Simulation summary

compound, space group, functional, total (electronic + ionic) dielectric constant, measured
Ba2GaSbS5, Pnma, r2SCAN and r2SCAN+rVV10, 12.0, -
double perovskite Sr2EuSbO6, -, r2SCAN and HSE06, 16.7, Sr2EuSbO6 (tetragonal): static permittivity = 10.8 (at 1 MHz)
C4H4CuN3O3, Pnma, r2SCAN and r2SCAN+rVV10, 6.0, -
VS2, Fmm2, r2SCAN+U+rVV10 and PBEsol+U, 16.7, -